First-principles data

We ran PET-MAD-S 1.6 (machine-learned potential) on TaNb2N3 (space group R32) (-3% biaxial strain in the (0001) plane) and found that its min. optical phonon freq. at Γ (imag. as negative) is 232.0 cm^-1.

When Er2Cr3Sn5 (space group C2/c) is calculated with DFT-PBE, the cell volume per atom is 22.2 Å³/atom.